InGaZnO$_4$ (amorphous, quench rate = 3 K/ps), O atom (bonded to 2 In, 1 Ga and 1 Zn; to 1 In, 1 Ga and 1 Zn without the defect; 3.10 Å from the defect) at an O vacancy (charge 0; the missing O was bonded to 1 In, 1 Ga and 2 Zn; nearest metals Zn at 1.7 Å, Ga at 1.8 Å, Zn at 2.3 Å, In at 2.4 Å and Zn at 2.9 Å) by r2SCAN meta-GGA (remark: not checked against measurements; a learned potential made the glass; with the core hole its sign may differ) => initial-state O 1s core-level shift (CLS) from the mean O binding energy in the defect-free film 0.56 eV, initial-state ΔBE(O 1s) vs. the same atom without the defect 0.23 eV